DFT results

DD-PBE0 on HSE06 geometries predicts that the C–La complex (C(Al)–La(Al)) in sapphire (aluminum oxide) (charge +2, spin 1/2, about C1 symmetry, nucleus: Al with 6 O at 1.80 to 1.98 Å, 1.85 Å from the atom with the most spin) (remark: the isotropic part lacks core polarization) has a ²⁷Al isotropic hyperfine coupling constant of -29.6 MHz and a b(²⁷Al) = (A∥ − A_iso)/2 of -0.51 MHz.